Simulation summary

- HgZn2SeTe2 (space group Imm2, No. 44), uniaxially strained by -0.5% along [010]: HISS lowest optical-branch frequency at the BZ center (negative for an imaginary mode) 33.43 cm⁻¹
- SiC2As4 (space group Pn-3m, No. 224): DFT (PBEsol) lowest optical-branch frequency at the BZ center (negative for an imaginary mode) -222.2 cm⁻¹
- VFe4AlSi2 (space group R-3m, No. 166), biaxially strained by -2.25% in the (10-10) plane, cell otherwise fixed: HSE06 hybrid DFT theoretical smallest direct gap 1.713 eV, strain-induced change in total energy 24.14 meV/atom, mean in-plane stress σ_∥ (positive = tensile) -17.23 GPa
- LiZn2AlO4 (space group I-42m, No. 121): r2SCAN meta-GGA hole conductivity effective mass (directional harmonic mean) 1.067 m₀
- Ba2Ta2O7 (space group Cmcm, No. 63), 20 GPa: DFT (PBEsol) (remark: without LO-TO splitting) top zone-centre optical mode 930 cm⁻¹
- MgZnO2 (space group P4/mmm), +3% uniaxial strain along [110]: r2SCAN meta-GGA cell parameter a 3.033 Å, unit-cell parameter c 4.200 Å, ρ_calc 5.234 g/cm³, mean nearest-neighbour distance 2.100 Å, shortest O–neighbor distance in the first coordination shell 2.100 Å, distance from oxygen to the furthest atom in its first coordination sphere 2.185 Å
- Mg3AgGa2Al3 (space group P-62m, No. 189): HSE06 hybrid DFT DOS near E_F (about ±0.2 eV) 0.302 states/eV per atom
- ScNiCuAl (space group F-43m, No. 216): DFT (PBEsol) DOS near E_F (about ±0.2 eV) 0.587 states/eV per atom, ⟨v_F⟩ 4.647 10⁵ m/s, modulus of rigidity (Hill average) 53.87 GPa, polycrystalline Young's modulus (Hill) 142.2 GPa, elastic stiffness coefficient c11 183.9 GPa, elastic stiffness coefficient c12 105.0 GPa
- ZnSc2Au (space group Fm-3m, No. 225): r²SCAN-L volume per atom 19 A^3/atom
- TiCoIrAl (space group Pmmm, No. 47), in the unit cell of TiCoNiAl: HLE17 magnetization M 0.2 Bohr magnetons per atom
- InGa3N3As (space group P3m1, No. 156): r2SCAN meta-GGA DOS near E_F (about ±0.2 eV) 0.068 states/eV per atom
- AgCuAl2S4 (space group I-42m): r2SCAN meta-GGA elastic stiffness coefficient c13 66.64 GPa, elastic stiffness coefficient c33 101.9 GPa, elastic stiffness coefficient c44 34.53 GPa, ν_VRH 0.344, longitudinal sound velocity v_l (polycrystalline) 5.625 km s⁻¹, aggregate shear-wave velocity V_S 2.740 km s⁻¹
- ScAgTe2 (space group P3m1, No. 156): r2SCAN meta-GGA (remark: without LO-TO splitting) top zone-centre optical mode 227 cm⁻¹
- LaYPt2 (space group Amm2), +0.8% biaxial strain in the (001) plane: HSE06 hybrid DFT theoretical energy gap 0.0 eV
- Cs2ZnF5 (space group P4/mmm, No. 123), biaxial ε_∥ = -1%, (001) plane: DFT-LDA (remark: doubtful: the average over energy may be far from the value at the Fermi level itself, and can even change the other way) DOS near E_F (about ±0.2 eV) 0.876 states/eV per atom
- Ca2LaTaO6 (space group R-3, No. 148), 5 GPa: DFT (PBEsol) static k value 29 [measured: Ca2LaTaO6 (P21/c) at ambient pressure: static permittivity 23 (ceramic, at microwave frequency)]